DFT results

Mo3Pt2Cu3 in P-4m2, point defect Mo_Cu⁰ (next to 4 Cu, 4 Mo and 4 Pt), 32-atom cell, from the pure elements; r2SCAN-L (remark: doubtful: it includes the strain energy of another functional's geometry); formation energy -0.1 eV
Hf2Zr2NbS10 in P-3m1, point defect S_Zr⁰, 45-atom cell; r2SCAN+D3(BJ); mean outward displacement of first-shell atoms from the defect site -0.073 angstrom; maximum displacement of a host atom from its unrelaxed position 0.254 angstrom
KSrBi in P6_3/mmc, (10-10) surface plane, 10.2 Å film; DFT-r2SCAN; E_surf 0.8 J m-2
AuCu4Zn4 in I4/mmm, point defect Ag_Zn, 1 in 12; r2SCAN+SOC (remark: doubtful); density of states within about 0.4 eV of the Fermi energy 0.290 states/eV per atom